Computed values

| Crystal | Space group | System | Method | Result |
|---|---|---|---|---|
| YScPd | No. 157 | Ta incorporated on the Sc sublattice, site fraction 1/9 | r2SCAN+SOC | electronic density of states near the Fermi level (within about 0.4 eV) 0.943 states/eV per atom |
| CoNiCu₂ | No. 10 | Zn incorporated on the Cu sublattice (next to 2 Co, 6 Cu and 4 Ni), doped with 6.25% zinc | DFT-PBEsol | electronic density of states near the Fermi level (within about 0.4 eV) 0.995 states/eV per atom; spin polarization near the Fermi level -54.96 %; total spin magnetic moment of the cell 14.53 μ_B; max. atomic spin moment ms 1.525 μ_B |
| PtNiF₂ | No. 166 | neutral Pt-on-Ni antisite defect, 36-atom supercell | DFT-PBEsol | electronic density of states near the Fermi level (within about 0.4 eV) 0.682 states/eV per atom; spin polarization near the Fermi level -8.75 %; total spin magnetic moment of the cell 14.16 μ_B; max. atomic spin moment ms 1.620 μ_B |
| CaMg₆Cu₆ | No. 12 | - | HSEsol | electronic density of states near the Fermi level (within about 0.4 eV) 0.338 states/eV per atom |